Computed values

Formula, Symmetry, Theory, E_surf [J m-2]
CaSc₂O₄(110) surface, "Cmcm, orthorhombic", r2SCAN, 1.4